Relaxed structures from a DFT study of the reaction O-H* + AlMe2Cl → O-AlMe2* + HCl (first ligand exchange) on hydroxylated α-Al2O3(0001), with 15.3 bridging OH per nm²

They can include metastable forms, forms that only their symmetry keeps from distorting, and reference structures, such as a clean host or a free molecule. Many lattices were held, and may come from another functional. Learned potentials proposed many of the starting structures, and made any amorphous part.

A slab (50 Al, 2 C, 1 Cl, 27 H and 84 O atoms), relaxed in r2SCAN+rVV10 with the first 35 atoms held:
164
Lattice="12.5758 0 0 -6.2879 10.891 0 0 0 22.5" pbc="T T F"
Al 0.001 0 6
Al 8.085 1.556 6
Al 3.594 3.112 6
Al -0.897 4.668 6
Al 7.187 6.224 6
Al 2.696 7.78 6
Al -1.796 9.335 6
O 11.002 0.59 6.137
O 1.299 1.069 6.137
O 3.871 1.453 6.137
O 6.511 2.146 6.137
O 9.383 2.625 6.137
O -0.621 3.009 6.137
O 2.019 3.702 6.137
O 4.892 4.181 6.137
O 7.464 4.565 6.137
O -2.472 5.258 6.137
O 0.401 5.737 6.137
O 2.972 6.121 6.137
O 5.612 6.814 6.137
O -4.091 7.293 6.137
O -1.519 7.677 6.137
O 1.121 8.369 6.137
O 3.994 8.848 6.137
O 6.565 9.233 6.137
O -3.37 9.925 6.137
O -0.498 10.404 6.137
O 2.074 10.788 6.137
Al 5.39 1.038 7.002
Al 0.899 2.594 7.002
Al 8.984 4.149 7.002
Al 4.492 5.705 7.002
Al 0.001 7.261 7.002
Al -4.49 8.817 7.002
Al 3.594 10.373 7.002
Al 2.695 0.517 7.28
Al 10.779 2.074 7.28
Al 6.292 3.63 7.278
Al 1.796 5.189 7.277
Al -2.694 6.742 7.278
Al 5.391 8.298 7.279
Al 0.899 9.855 7.278
O 4.274 0.07 8.281
O 6.786 0.559 8.276
O 9.6 0.93 8.277
O -0.214 1.623 8.279
O 2.295 2.121 8.287
O 5.107 2.49 8.279
O 7.872 3.175 8.278
O 10.385 3.668 8.278
O 0.618 4.043 8.285
O 3.377 4.733 8.279
O 5.887 5.221 8.276
O 8.702 5.596 8.275
O -1.117 6.293 8.273
O 1.399 6.782 8.275
O 4.207 7.153 8.276
O 6.973 7.843 8.276
O -3.094 8.339 8.275
O -0.286 8.714 8.275
O 2.481 9.402 8.275
O 4.991 9.892 8.276
O -4.775 10.268 8.277
Al 3.6 3.116 9.14
Al 2.694 7.781 9.148
Al -6.288 10.889 9.147
Al 8.088 1.553 9.152
Al -0.904 4.671 9.153
Al 7.193 6.217 9.15
Al -1.8 9.335 9.153
Al 5.391 1.036 9.609
Al 0.897 2.596 9.608
Al 8.984 4.144 9.614
Al 4.499 5.707 9.601
Al -0.01 7.278 9.601
Al -4.493 8.807 9.607
Al 3.589 10.369 9.609
O 0.194 5.636 10.434
O 5.806 6.7 10.444
O 1.312 8.265 10.446
O 8.36 0.119 10.458
O 11.185 0.469 10.466
O 1.102 0.961 10.464
O 3.856 1.68 10.458
O 6.696 2.033 10.46
O 9.206 2.513 10.465
O -0.608 3.221 10.478
O 2.213 3.62 10.497
O 4.694 4.075 10.476
O 7.462 4.781 10.453
O -2.28 5.131 10.468
O 2.98 6.329 10.465
O 8.306 7.177 10.46
O -1.524 7.906 10.459
O 3.81 8.731 10.46
O 6.56 9.445 10.456
O -3.191 9.812 10.459
O -0.69 10.3 10.464
Al 1.751 5.24 11.332
Al 2.68 0.508 11.373
Al 10.788 2.064 11.4
Al 6.304 3.62 11.405
Al -2.684 6.732 11.391
Al 5.396 8.267 11.385
Al 0.898 9.853 11.39
Al 8.07 1.573 11.72
Al 3.607 3.11 11.693
Al -0.895 4.675 11.736
Al 7.177 6.226 11.717
Al 2.687 7.811 11.722
Al -1.825 9.363 11.725
Al 6.244 10.858 11.712
O 6.014 5.113 12.538
O 1.532 6.679 12.509
O 4.036 0.008 12.61
O 6.935 0.444 12.592
O 9.608 1.095 12.567
O 2.376 2.061 12.563
O 5.111 2.638 12.569
O 7.662 3.088 12.615
O -1.996 3.538 12.623
O 0.69 4.331 12.61
H 4.049 5.251 12.644
O 8.717 5.752 12.556
O -1.308 6.208 12.605
H -0.563 6.834 12.627
O 4.218 7.29 12.553
O 6.768 7.744 12.616
O -2.948 8.222 12.601
H 7.53 8.349 12.643
O -0.284 8.888 12.566
O 2.268 9.319 12.623
O 5.125 9.733 12.595
O -4.772 10.447 12.552
H 4.785 0.63 12.657
O -0.446 1.464 12.657
H 0.407 1.91 12.723
H 1.042 3.434 12.678
H 8.39 3.731 12.67
H 3.014 9.943 12.662
O 3.281 4.638 12.789
H 1.625 6.462 13.442
H -2.583 7.944 13.445
H 5.481 9.468 13.448
H 7.28 0.191 13.452
H 9.759 1.351 13.478
H 2.642 1.834 13.462
H 5.293 2.884 13.485
H -1.63 3.292 13.477
H 6.117 4.935 13.483
H 8.861 5.955 13.481
H 4.388 7.49 13.475
H -0.106 9.12 13.478
H -4.569 10.592 13.476
Al 2.987 4.559 14.657
H 1.155 2.672 14.978
H 2.642 7.182 15.085
H 2.777 2.017 15.317
H 1.128 6.294 15.32
C 2.15 2.92 15.361
Cl 5.084 4.433 15.387
C 2.221 6.219 15.397
H 2.027 3.107 16.437
H 2.43 6.14 16.473

A slab (50 Al, 2 C, 1 Cl, 27 H and 84 O atoms), relaxed in r2SCAN+rVV10 with the first 35 atoms held:
164
Lattice="12.5758 0 0 -6.2879 10.891 0 0 0 22.5" pbc="T T F"
Al 0.001 0 6
Al 8.085 1.556 6
Al 3.594 3.112 6
Al -0.897 4.668 6
Al 7.187 6.224 6
Al 2.696 7.78 6
Al -1.796 9.335 6
O 11.002 0.59 6.137
O 1.299 1.069 6.137
O 3.871 1.453 6.137
O 6.511 2.146 6.137
O 9.383 2.625 6.137
O -0.621 3.009 6.137
O 2.019 3.702 6.137
O 4.892 4.181 6.137
O 7.464 4.565 6.137
O -2.472 5.258 6.137
O 0.401 5.737 6.137
O 2.972 6.121 6.137
O 5.612 6.814 6.137
O -4.091 7.293 6.137
O -1.519 7.677 6.137
O 1.121 8.369 6.137
O 3.994 8.848 6.137
O 6.565 9.233 6.137
O -3.37 9.925 6.137
O -0.498 10.404 6.137
O 2.074 10.788 6.137
Al 5.39 1.038 7.002
Al 0.899 2.594 7.002
Al 8.984 4.149 7.002
Al 4.492 5.705 7.002
Al 0.001 7.261 7.002
Al -4.49 8.817 7.002
Al 3.594 10.373 7.002
Al 2.695 0.519 7.281
Al 10.778 2.074 7.281
Al 6.288 3.628 7.279
Al 1.797 5.186 7.277
Al -2.695 6.742 7.279
Al 5.392 8.299 7.275
Al 0.898 9.857 7.279
O 4.275 0.07 8.285
O 6.784 0.559 8.28
O 9.597 0.933 8.279
O -0.219 1.626 8.284
O 2.292 2.116 8.281
O 5.104 2.489 8.281
O 7.869 3.175 8.282
O 10.384 3.665 8.285
O 0.608 4.045 8.282
O 3.378 4.731 8.276
O 5.891 5.222 8.271
O 8.704 5.593 8.276
O -1.114 6.291 8.285
O 1.394 6.781 8.277
O 4.212 7.158 8.261
O 6.976 7.845 8.271
O -3.089 8.339 8.275
O -0.287 8.713 8.278
O 2.48 9.405 8.273
O 4.992 9.898 8.275
O -4.773 10.268 8.275
Al 7.193 6.219 9.143
Al 2.701 7.786 9.133
Al 0.004 -0.001 9.153
Al 8.082 1.554 9.157
Al 3.593 3.108 9.162
Al -0.904 4.666 9.157
Al -1.799 9.338 9.153
Al 5.377 1.045 9.621
Al 0.89 2.586 9.604
Al 8.975 4.141 9.618
Al 4.507 5.701 9.584
Al -0.006 7.272 9.602
Al -4.488 8.815 9.603
Al 3.594 10.38 9.607
O 2.993 6.362 10.413
O 5.807 6.7 10.43
O 8.308 7.175 10.441
O 1.31 8.271 10.444
O 3.821 8.742 10.447
O 6.563 9.45 10.445
O 8.359 0.127 10.455
O 11.184 0.474 10.473
O 1.096 0.957 10.465
O 3.853 1.695 10.474
O 6.683 2.035 10.477
O 9.198 2.516 10.475
O -0.6 3.228 10.509
O 2.178 3.617 10.457
O 4.685 4.084 10.469
O 7.451 4.78 10.46
O -2.281 5.135 10.469
O 0.204 5.631 10.475
O -1.519 7.897 10.476
O -3.183 9.816 10.457
O -0.684 10.294 10.477
Al 1.831 5.252 11.294
Al 2.684 0.528 11.385
Al 10.78 2.061 11.415
Al 6.267 3.63 11.421
Al -2.713 6.729 11.384
Al 5.417 8.274 11.37
Al 0.918 9.855 11.371
Al 8.053 1.581 11.729
Al -0.916 4.689 11.739
Al 7.174 6.229 11.704
Al 2.735 7.814 11.698
Al -1.82 9.362 11.721
Al 6.238 10.848 11.726
Al 3.55 3.216 11.751
O 2.342 2.049 12.549
O 5.999 5.145 12.55
O 8.695 5.747 12.55
H 4.336 6.305 12.502
O 1.594 6.674 12.524
O -4.773 10.442 12.55
O 6.931 0.418 12.599
O 9.59 1.097 12.571
O 5.063 2.68 12.594
O 7.628 3.088 12.632
H 0.951 3.39 12.574
O -2.018 3.54 12.616
O 3.063 4.707 12.631
O -1.386 6.18 12.644
O 4.252 7.282 12.564
O 6.792 7.761 12.566
O -2.96 8.228 12.58
H 7.545 8.374 12.601
O -0.272 8.82 12.601
O 2.277 9.306 12.597
O 5.106 9.707 12.577
O -2.239 10.886 12.618
H 4.781 0.635 12.67
O -0.468 1.442 12.682
H 8.355 3.732 12.684
O 0.619 4.291 12.743
H 0.806 7.213 12.668
H 3.024 9.927 12.666
H 0.39 1.858 12.828
H -0.81 6.935 12.796
H 7.308 0.17 13.448
H 5.376 9.4 13.449
H 9.767 1.308 13.489
H 2.589 1.888 13.469
H 5.235 2.932 13.504
H -1.681 3.314 13.488
H 6.098 5.057 13.502
H 8.852 5.953 13.472
H -2.726 8.009 13.485
H -0.123 9.163 13.487
H -4.58 10.567 13.48
H 4.634 7.241 14.034
Al 1.974 4.838 14.072
H 0.29 6.493 15.046
H 3.222 2.681 15.075
H 1.894 7.223 15.108
H 1.468 2.475 15.17
C 2.275 3.223 15.226
C 1.351 6.284 15.257
Cl 5.033 6.974 15.317
H 2.298 3.536 16.277
H 1.418 6.03 16.32

A slab (50 Al, 2 C, 1 Cl, 27 H and 84 O atoms), relaxed in r2SCAN+rVV10 with the first 35 atoms held:
164
Lattice="12.5758 0 0 -6.2879 10.891 0 0 0 22.5" pbc="T T F"
Al 0.001 0 6
Al 8.085 1.556 6
Al 3.594 3.112 6
Al -0.897 4.668 6
Al 7.187 6.224 6
Al 2.696 7.78 6
Al -1.796 9.335 6
O 11.002 0.59 6.137
O 1.299 1.069 6.137
O 3.871 1.453 6.137
O 6.511 2.146 6.137
O 9.383 2.625 6.137
O -0.621 3.009 6.137
O 2.019 3.702 6.137
O 4.892 4.181 6.137
O 7.464 4.565 6.137
O -2.472 5.258 6.137
O 0.401 5.737 6.137
O 2.972 6.121 6.137
O 5.612 6.814 6.137
O -4.091 7.293 6.137
O -1.519 7.677 6.137
O 1.121 8.369 6.137
O 3.994 8.848 6.137
O 6.565 9.233 6.137
O -3.37 9.925 6.137
O -0.498 10.404 6.137
O 2.074 10.789 6.137
Al 5.391 1.038 7.002
Al 0.899 2.594 7.002
Al 8.984 4.149 7.002
Al 4.492 5.705 7.002
Al 0.001 7.261 7.002
Al -4.491 8.817 7.002
Al 3.594 10.373 7.002
Al 2.695 0.518 7.28
Al 10.78 2.074 7.28
Al 6.291 3.631 7.278
Al 1.797 5.188 7.277
Al -2.695 6.743 7.277
Al 5.391 8.299 7.28
Al 0.899 9.855 7.277
O 4.276 0.068 8.278
O 6.788 0.558 8.274
O 9.6 0.93 8.276
O -0.212 1.623 8.279
O 2.296 2.122 8.284
O 5.11 2.49 8.279
O 7.871 3.177 8.277
O 10.38 3.67 8.273
O 0.621 4.044 8.284
O 3.377 4.731 8.281
O 5.886 5.223 8.278
O 8.698 5.599 8.275
O -1.116 6.291 8.273
O 1.398 6.781 8.274
O 4.204 7.151 8.279
O 6.97 7.846 8.277
O -3.095 8.339 8.275
O -0.285 8.711 8.275
O 2.479 9.401 8.274
O 4.992 9.893 8.276
O -4.774 10.269 8.278
Al 8.09 1.552 9.15
Al 3.601 3.112 9.142
Al -0.903 4.667 9.144
Al 2.692 7.781 9.147
Al 0.001 -0.001 9.153
Al 7.187 6.222 9.15
Al -1.799 9.334 9.15
Al 5.396 1.032 9.605
Al 0.897 2.597 9.614
Al 8.979 4.146 9.607
Al 4.491 5.709 9.607
Al -0.009 7.271 9.599
Al -4.495 8.815 9.609
Al 3.594 10.369 9.609
O 3.864 1.673 10.447
O 0.195 5.636 10.443
O 8.363 0.117 10.457
O 11.191 0.476 10.462
O 1.117 0.97 10.469
O 6.704 2.031 10.452
O 9.201 2.516 10.46
O -0.626 3.233 10.452
O 2.22 3.605 10.505
O 4.695 4.082 10.485
O 7.46 4.786 10.457
O -2.292 5.143 10.46
O 2.963 6.314 10.47
O 5.802 6.7 10.455
O 8.3 7.183 10.459
O -1.524 7.901 10.457
O 1.31 8.252 10.452
O 3.807 8.73 10.452
O 6.565 9.459 10.461
O -3.185 9.811 10.462
O -0.682 10.295 10.461
Al 2.696 0.508 11.382
Al 10.783 2.069 11.387
Al 6.308 3.623 11.385
Al 1.743 5.206 11.353
Al -2.697 6.739 11.387
Al 5.395 8.294 11.396
Al 0.907 9.846 11.385
Al 12.553 0.015 11.727
Al 8.069 1.57 11.718
Al 3.605 3.092 11.7
Al -0.932 4.683 11.712
Al 7.165 6.243 11.718
Al 2.687 7.794 11.716
Al -1.814 9.349 11.719
O 5.147 2.628 12.516
O 0.637 4.223 12.519
O 4.231 7.309 12.52
O 6.941 0.437 12.599
H 4.84 0.589 12.627
O 9.609 1.098 12.56
O -0.421 1.542 12.621
O 2.483 2.009 12.635
H 0.332 2.158 12.643
O 7.668 3.095 12.616
O -2.038 3.551 12.607
H 8.422 3.709 12.65
O 6.026 5.11 12.592
O 8.704 5.762 12.559
O -1.322 6.205 12.614
O 1.562 6.648 12.572
H -0.574 6.828 12.633
O 6.769 7.763 12.616
O -2.945 8.221 12.6
H 7.526 8.373 12.648
O -0.272 8.871 12.558
O 2.27 9.308 12.613
O 5.133 9.776 12.594
O -4.762 10.447 12.563
O -2.213 10.877 12.614
H 4.029 5.256 12.658
H 3.03 9.916 12.656
O 3.285 4.618 12.811
H 7.315 0.164 13.442
H 2.903 1.655 13.427
H 5.325 2.78 13.447
H -1.661 3.278 13.449
H -2.575 7.944 13.443
H 9.777 1.332 13.473
H 0.757 4.387 13.46
H 6.36 4.845 13.454
H 8.862 5.989 13.476
H 1.793 6.549 13.504
H 4.339 7.387 13.474
H -0.096 9.107 13.47
H 5.447 9.482 13.453
H -4.605 10.671 13.481
Al 3.145 4.41 14.684
H 1.014 2.866 14.973
H 5.648 3.656 15.19
H 4.566 2.257 15.261
H 0.557 4.552 15.295
C 4.624 3.341 15.434
C 1.381 3.826 15.352
Cl 3.354 6.487 15.385
H 1.549 3.696 16.43
H 4.546 3.464 16.522

A slab (50 Al, 2 C, 1 Cl, 27 H and 84 O atoms), relaxed in r2SCAN+rVV10 with the first 35 atoms held:
164
Lattice="12.5758 0 0 -6.2879 10.891 0 0 0 22.5" pbc="T T F"
Al 0.001 0 6
Al 8.085 1.556 6
Al 3.594 3.112 6
Al -0.897 4.668 6
Al 7.187 6.224 6
Al 2.696 7.78 6
Al -1.796 9.335 6
O 11.002 0.59 6.137
O 1.299 1.069 6.137
O 3.871 1.453 6.137
O 6.511 2.146 6.137
O 9.383 2.625 6.137
O -0.621 3.009 6.137
O 2.019 3.702 6.137
O 4.892 4.181 6.137
O 7.464 4.565 6.137
O -2.472 5.258 6.137
O 0.401 5.737 6.137
O 2.972 6.121 6.137
O 5.612 6.814 6.137
O -4.091 7.293 6.137
O -1.519 7.677 6.137
O 1.121 8.369 6.137
O 3.994 8.848 6.137
O 6.565 9.233 6.137
O -3.37 9.925 6.137
O -0.498 10.404 6.137
O 2.074 10.789 6.137
Al 5.391 1.038 7.002
Al 0.899 2.594 7.002
Al 8.984 4.149 7.002
Al 4.492 5.705 7.002
Al 0.001 7.261 7.002
Al -4.491 8.817 7.002
Al 3.594 10.373 7.002
Al 2.695 0.518 7.281
Al 10.78 2.073 7.279
Al 6.291 3.631 7.278
Al 1.797 5.187 7.278
Al -2.695 6.743 7.276
Al 5.391 8.299 7.281
Al 0.899 9.855 7.278
O 4.276 0.07 8.278
O 6.788 0.558 8.274
O 9.6 0.93 8.276
O -0.213 1.622 8.278
O 2.296 2.122 8.286
O 5.11 2.491 8.281
O 7.871 3.176 8.276
O 10.38 3.669 8.271
O 0.621 4.043 8.282
O 3.378 4.732 8.284
O 5.886 5.222 8.279
O 8.699 5.598 8.272
O -1.117 6.292 8.27
O 1.399 6.781 8.276
O 4.204 7.151 8.282
O 6.97 7.845 8.276
O -3.095 8.34 8.274
O -0.285 8.712 8.275
O 2.48 9.401 8.276
O 4.992 9.892 8.277
O -4.774 10.269 8.277
Al 8.09 1.551 9.149
Al 3.6 3.111 9.148
Al -0.904 4.667 9.141
Al 7.189 6.221 9.147
Al -1.799 9.336 9.149
Al 0.002 0 9.153
Al 2.691 7.782 9.153
Al 5.393 1.034 9.607
Al 0.898 2.596 9.615
Al 8.981 4.144 9.604
Al 4.49 5.707 9.608
Al -0.009 7.272 9.598
Al -4.494 8.817 9.608
Al 3.594 10.368 9.61
O 0.189 5.633 10.431
O 8.363 0.115 10.459
O 11.19 0.473 10.463
O 1.115 0.967 10.466
O 3.865 1.68 10.451
O 6.705 2.03 10.454
O 9.201 2.513 10.46
O -0.626 3.232 10.453
O 2.218 3.612 10.504
O 4.696 4.083 10.492
O 7.464 4.785 10.451
O -2.294 5.141 10.455
O 2.965 6.316 10.481
O 5.802 6.698 10.456
O 8.3 7.184 10.456
O -1.524 7.903 10.455
O 1.31 8.254 10.453
O 3.807 8.729 10.461
O 6.566 9.457 10.46
O -3.186 9.814 10.46
O -0.682 10.297 10.461
Al 1.727 5.204 11.347
Al 2.696 0.515 11.392
Al 10.784 2.068 11.388
Al 6.312 3.623 11.382
Al -2.696 6.738 11.381
Al 5.399 8.293 11.388
Al 0.904 9.843 11.386
Al 12.554 0.016 11.726
Al 8.071 1.565 11.717
Al 3.599 3.105 11.714
Al -0.934 4.679 11.709
Al 7.172 6.241 11.713
Al 2.686 7.791 11.729
Al -1.819 9.351 11.715
O 5.148 2.633 12.527
O 0.628 4.227 12.537
O 1.555 6.645 12.542
O 4.233 7.299 12.538
O 6.945 0.434 12.605
H 4.826 0.594 12.636
O 9.61 1.093 12.561
O -0.423 1.541 12.621
O 2.461 2.015 12.603
O 7.672 3.089 12.618
O -2.044 3.55 12.604
O 6.048 5.1 12.585
H 4.01 5.302 12.627
O 8.709 5.762 12.554
O -1.325 6.207 12.602
H -0.587 6.841 12.621
O 6.767 7.758 12.617
O -2.948 8.221 12.595
O -0.279 8.875 12.567
O 2.272 9.307 12.623
O 5.137 9.77 12.596
O -4.764 10.444 12.566
O -2.219 10.874 12.614
H 0.328 2.159 12.654
H 8.43 3.7 12.65
H 7.523 8.371 12.652
H 3.03 9.919 12.656
O 3.304 4.635 12.826
H 7.34 0.152 13.435
H -1.663 3.289 13.447
H 6.404 4.827 13.435
H -2.578 7.947 13.439
H 5.479 9.487 13.448
H 9.782 1.338 13.471
H 2.806 1.754 13.463
H 5.352 2.738 13.456
H 0.702 4.5 13.465
H 8.883 5.993 13.468
H 1.533 6.495 13.495
H 4.418 7.425 13.471
H -0.139 9.165 13.47
H -4.592 10.673 13.48
Al 3.329 4.577 14.712
H 5.482 6.145 14.908
H 4.325 2.078 15.063
H 2.603 2.208 15.427
C 3.554 2.757 15.447
Cl 1.307 5.212 15.38
C 4.516 5.994 15.4
H 3.997 6.963 15.408
H 3.782 2.887 16.514
H 4.729 5.781 16.456

A slab (50 Al, 2 C, 1 Cl, 27 H and 84 O atoms), relaxed in r2SCAN+rVV10 with the first 35 atoms held:
164
Lattice="12.5758 0 0 -6.2879 10.891 0 0 0 22.5" pbc="T T F"
Al 0.001 0 6
Al 8.085 1.556 6
Al 3.594 3.112 6
Al -0.897 4.668 6
Al 7.187 6.224 6
Al 2.696 7.78 6
Al -1.796 9.335 6
O 11.002 0.59 6.137
O 1.299 1.069 6.137
O 3.871 1.453 6.137
O 6.511 2.146 6.137
O 9.383 2.625 6.137
O -0.621 3.009 6.137
O 2.019 3.702 6.137
O 4.892 4.181 6.137
O 7.464 4.565 6.137
O -2.472 5.258 6.137
O 0.401 5.737 6.137
O 2.972 6.121 6.137
O 5.612 6.814 6.137
O -4.091 7.293 6.137
O -1.519 7.677 6.137
O 1.121 8.369 6.137
O 3.994 8.848 6.137
O 6.565 9.233 6.137
O -3.37 9.925 6.137
O -0.498 10.404 6.137
O 2.074 10.789 6.137
Al 5.391 1.038 7.002
Al 0.899 2.594 7.002
Al 8.984 4.149 7.002
Al 4.492 5.705 7.002
Al 0.001 7.261 7.002
Al -4.491 8.817 7.002
Al 3.594 10.373 7.002
Al 2.695 0.518 7.281
Al 10.78 2.074 7.28
Al 6.291 3.63 7.279
Al 1.797 5.187 7.277
Al -2.696 6.743 7.277
Al 5.391 8.299 7.28
Al 0.899 9.855 7.278
O 4.276 0.068 8.277
O 6.788 0.558 8.275
O 9.599 0.931 8.277
O -0.215 1.624 8.279
O 2.295 2.122 8.284
O 5.109 2.491 8.279
O 7.87 3.176 8.277
O 10.381 3.669 8.275
O 0.62 4.044 8.282
O 3.379 4.732 8.283
O 5.886 5.222 8.28
O 8.699 5.598 8.275
O -1.116 6.291 8.273
O 1.4 6.781 8.277
O 4.205 7.152 8.279
O 6.97 7.845 8.277
O -3.095 8.338 8.274
O -0.285 8.711 8.275
O 2.48 9.402 8.275
O 4.991 9.893 8.277
O -4.775 10.267 8.275
Al 3.601 3.11 9.147
Al -0.903 4.667 9.143
Al 7.188 6.221 9.149
Al 2.694 7.783 9.146
Al -1.801 9.335 9.15
Al 0.002 0 9.152
Al 8.087 1.553 9.151
Al 5.391 1.034 9.608
Al 0.899 2.594 9.614
Al 8.978 4.145 9.609
Al 4.494 5.704 9.606
Al -0.009 7.273 9.598
Al -4.495 8.815 9.608
Al 3.593 10.373 9.609
O 3.86 1.675 10.445
O 0.195 5.634 10.439
O 8.362 0.118 10.46
O 11.187 0.475 10.464
O 1.111 0.96 10.457
O 6.7 2.031 10.458
O 9.201 2.516 10.462
O -0.617 3.235 10.463
O 2.215 3.619 10.495
O 4.692 4.076 10.491
O 7.459 4.785 10.456
O -2.291 5.14 10.461
O 2.975 6.323 10.477
O 5.798 6.703 10.454
O 8.298 7.182 10.458
O -1.524 7.899 10.457
O 1.311 8.257 10.451
O 3.808 8.735 10.459
O 6.564 9.455 10.46
O -3.187 9.809 10.459
O -0.683 10.294 10.459
Al 1.745 5.211 11.339
Al 2.691 0.507 11.395
Al 10.785 2.069 11.39
Al 6.303 3.62 11.398
Al -2.697 6.736 11.387
Al 5.397 8.294 11.386
Al 0.9 9.849 11.386
Al 12.554 0.016 11.723
Al 8.069 1.571 11.72
Al 3.587 3.087 11.709
Al -0.925 4.68 11.713
Al 7.168 6.24 11.713
Al 2.684 7.802 11.715
Al -1.819 9.35 11.716
O 5.128 2.635 12.54
O 1.55 6.655 12.536
O 6.94 0.439 12.601
O 9.609 1.096 12.564
O -0.42 1.54 12.619
O 2.425 2.005 12.554
H 0.346 2.14 12.647
O 7.663 3.091 12.622
O -2.033 3.551 12.611
O 0.646 4.243 12.564
O 6.015 5.114 12.556
H 4.091 5.221 12.608
O 8.704 5.758 12.558
O -1.318 6.205 12.614
H -0.582 6.842 12.622
O 4.218 7.318 12.559
O 6.762 7.756 12.619
O -2.947 8.216 12.595
O -0.277 8.872 12.563
O 2.269 9.311 12.623
O 5.139 9.771 12.602
O -4.771 10.434 12.569
O -2.228 10.866 12.61
H 4.804 0.598 12.655
H 8.407 3.717 12.663
H 7.515 8.372 12.654
H 3.021 9.929 12.657
O 3.31 4.638 12.807
H 7.316 0.167 13.443
H -1.645 3.267 13.444
H -2.583 7.95 13.445
H 5.518 9.499 13.443
H 9.777 1.341 13.475
H 2.664 1.842 13.478
H 5.305 2.683 13.482
H 0.724 4.564 13.467
H 6.249 4.906 13.465
H 8.864 5.989 13.474
H 1.674 6.488 13.476
H 4.377 7.562 13.472
H -0.125 9.143 13.47
H -4.584 10.686 13.475
Al 3.259 4.713 14.69
H 5.331 6.375 14.943
H 0.638 5.452 15.13
Cl 3.184 2.65 15.438
H 5.758 4.723 15.393
C 4.94 5.458 15.4
C 1.675 5.681 15.404
H 1.77 6.777 15.378
H 1.742 5.423 16.471
H 4.776 5.681 16.462

A slab (50 Al, 2 C, 1 Cl, 27 H and 84 O atoms), relaxed in r2SCAN+rVV10 with the first 35 atoms held:
164
Lattice="12.5758 0 0 -6.2879 10.891 0 0 0 22.5" pbc="T T F"
Al 0.001 0 6
Al 8.085 1.556 6
Al 3.594 3.112 6
Al -0.897 4.668 6
Al 7.187 6.224 6
Al 2.696 7.78 6
Al -1.796 9.335 6
O 11.002 0.59 6.137
O 1.299 1.069 6.137
O 3.871 1.453 6.137
O 6.511 2.146 6.137
O 9.383 2.625 6.137
O -0.621 3.009 6.137
O 2.019 3.702 6.137
O 4.892 4.181 6.137
O 7.464 4.565 6.137
O -2.472 5.258 6.137
O 0.401 5.737 6.137
O 2.972 6.121 6.137
O 5.612 6.814 6.137
O -4.091 7.293 6.137
O -1.519 7.677 6.137
O 1.121 8.369 6.137
O 3.994 8.848 6.137
O 6.565 9.233 6.137
O -3.37 9.925 6.137
O -0.498 10.404 6.137
O 2.074 10.788 6.137
Al 5.39 1.038 7.002
Al 0.899 2.594 7.002
Al 8.984 4.149 7.002
Al 4.492 5.705 7.002
Al 0.001 7.261 7.002
Al -4.49 8.817 7.002
Al 3.594 10.373 7.002
Al 2.695 0.518 7.281
Al 10.78 2.074 7.28
Al 6.291 3.631 7.278
Al 1.797 5.187 7.278
Al -2.695 6.743 7.277
Al 5.391 8.299 7.281
Al 0.899 9.855 7.278
O 4.276 0.069 8.278
O 6.788 0.558 8.275
O 9.6 0.931 8.276
O -0.214 1.624 8.279
O 2.296 2.122 8.286
O 5.11 2.491 8.279
O 7.871 3.176 8.277
O 10.381 3.669 8.274
O 0.62 4.043 8.283
O 3.378 4.731 8.284
O 5.885 5.222 8.28
O 8.698 5.598 8.273
O -1.117 6.291 8.272
O 1.399 6.78 8.276
O 4.204 7.151 8.28
O 6.97 7.845 8.277
O -3.095 8.339 8.274
O -0.285 8.712 8.274
O 2.481 9.402 8.275
O 4.991 9.893 8.277
O -4.775 10.268 8.276
Al 3.601 3.111 9.147
Al -0.904 4.668 9.144
Al 7.188 6.221 9.148
Al 2.693 7.782 9.149
Al -1.8 9.335 9.149
Al 0.002 0 9.152
Al 8.089 1.552 9.15
Al 5.393 1.034 9.607
Al 0.898 2.596 9.615
Al 8.979 4.145 9.607
Al 4.491 5.705 9.61
Al -0.009 7.272 9.599
Al -4.496 8.816 9.608
Al 3.594 10.37 9.609
O 3.864 1.678 10.448
O 0.19 5.632 10.435
O 1.312 8.258 10.446
O 8.363 0.117 10.458
O 11.188 0.475 10.465
O 1.112 0.962 10.458
O 6.702 2.031 10.457
O 9.2 2.515 10.462
O -0.62 3.233 10.463
O 2.213 3.616 10.504
O 4.692 4.077 10.493
O 7.46 4.785 10.453
O -2.293 5.14 10.458
O 2.971 6.317 10.48
O 5.798 6.703 10.455
O 8.298 7.183 10.457
O -1.525 7.901 10.455
O 3.809 8.731 10.46
O 6.564 9.456 10.46
O -3.186 9.811 10.458
O -0.684 10.296 10.46
Al 2.693 0.508 11.386
Al 10.783 2.069 11.392
Al 6.308 3.623 11.391
Al 1.731 5.209 11.351
Al -2.697 6.738 11.384
Al 5.397 8.293 11.389
Al 0.903 9.846 11.382
Al 12.554 0.017 11.723
Al 8.07 1.568 11.718
Al 3.594 3.095 11.709
Al -0.932 4.68 11.714
Al 7.168 6.24 11.714
Al 2.684 7.795 11.72
Al -1.818 9.35 11.717
O 5.137 2.629 12.542
O 1.553 6.653 12.529
O 6.943 0.436 12.602
H 4.818 0.595 12.638
O 9.609 1.094 12.564
O -0.421 1.54 12.622
O 2.435 2.006 12.562
O 7.662 3.088 12.622
O -2.042 3.55 12.608
O 0.628 4.247 12.574
O 6.023 5.11 12.559
O 8.705 5.76 12.555
O -1.325 6.209 12.606
H -0.584 6.839 12.621
O 4.221 7.31 12.56
O 6.764 7.757 12.619
O -2.948 8.22 12.596
O -0.275 8.872 12.558
O 2.271 9.311 12.619
O 5.139 9.772 12.601
O -4.767 10.437 12.563
O -2.224 10.872 12.612
H 0.335 2.153 12.652
H 8.408 3.711 12.665
H 4.035 5.251 12.664
H 7.521 8.37 12.651
H 3.025 9.926 12.653
O 3.298 4.61 12.837
H 7.332 0.15 13.434
H -1.657 3.284 13.448
H -2.582 7.945 13.441
H 5.509 9.497 13.444
H 9.777 1.341 13.474
H 2.713 1.776 13.454
H 5.386 2.704 13.464
H 0.686 4.592 13.477
H 6.266 4.903 13.465
H 8.87 5.985 13.471
H 1.597 6.509 13.485
H 4.36 7.546 13.479
H -0.112 9.12 13.469
H -4.582 10.663 13.476
Al 3.307 4.42 14.714
H 5.253 6.21 14.971
H 3.73 1.816 15.109
H 2.006 2.223 15.279
C 3.026 2.6 15.419
H 5.801 4.594 15.417
C 4.932 5.27 15.43
Cl 1.538 5.563 15.4
H 3.158 2.692 16.505
H 4.755 5.482 16.492
